First-principles data

Formula	Space group	System	Functional	Remark	Result
Al1 Ga2 N3	P6$_3$mc, #186	neutral interstitial Li (Li$_\text{i}$), 48-atom cell, chemical potentials of the pure elements	revPBE	doubtful: it includes the strain energy of another functional's geometry	defect formation energy 3.27 eV
Co1 Fe2 Mn2	C2/m, #12	(100) face, 17.2 Å slab	DFT-PBEsol	-	net moment 1.87 μB/atom
ordered KCl$_{0.6}$Br$_{0.4}$	C2/m, #12	-	PET-OMat-S (machine-learned potential)	-	energy of formation -2.01 eV/atom
Mo2SSeTe2	P3m1	In substituting for Mo (next to 3 S and 3 Te), 1 in 8	rev-vdW-DF2	-	lattice constant a 3.440 Å; lattice constant c 13.24 Å; mean distance from the doped site to its 6 nearest neighbours 2.784 Å; change in volume per atom 3.061 %